Simulation summary

wurtzite GaN [P63mc], Cd on Ga's site next to In on Ga's site, charge +1, spin 1, about C1 symmetry, nucleus: Ga with 4 N at 1.94 Å, 3.9 Å from the atom with the most spin | PBEsol on HSE06 geometries | ⁶⁹Ga quadrupolar coupling constant CQ: 5.74 MHz | integrated spin magnetization in the atom's Voronoi volume: 0.001 electrons
corundum (Al2O3), Mg–Ga complex (MgAl–GaAl), charge +1, spin 1, about C1 symmetry, nucleus: Ga with 6 O at 1.90 to 2.06 Å, part of the defect, 4.86 Å from the atom with the most spin | r2SCAN on HSE06 geometries | ⁶⁹Ga quadrupolar coupling constant CQ: 9.37 MHz | integrated spin magnetization in the atom's Voronoi volume: 0.001 electrons
beta-Ga2O3 [#12], S–Li complex (SO–LiGa), charge +1, spin 1/2, on the Ga site with 4 O at a mean 1.84 Å and the O site with 3 Ga at a mean 1.91 Å, about C1 symmetry, nucleus: Ga with 5 O at 1.93 to 2.07 Å and 1 S at 2.38 Å, 2.38 Å from the atom with the most spin | r2SCAN on HSE06 geometries (remark: this charge is never the stable one; the sign means little, as η is near 1) | ⁶⁹Ga quadrupolar coupling constant CQ: 9.11 MHz
bixbyite In2O3 [#206], Ga–C complex (GaIn–CO), charge +3, spin 1/2, on the In site with 6 O at a mean 2.19 Å, about C1 symmetry, nucleus: Ga with 3 O at 1.85 to 1.86 Å and 1 C at 1.91 Å, part of the defect, 3.31 Å from the atom with the most spin | HSE06 (remark: probably depends on the cell's size) | ⁶⁹Ga quadrupolar coupling constant CQ: 37.9 MHz | asymmetry parameter of the electric-field-gradient (EFG) tensor: 0.64 | integrated spin magnetization in the atom's Voronoi volume: 0.032 electrons | integrated s spin density inside the atomic PAW sphere: 0.001 electrons | p contribution to the site's PAW-sphere spin magnetisation: 0.007 electrons | Nd↑ − Nd↓ in the atom's PAW sphere: 0.002 electrons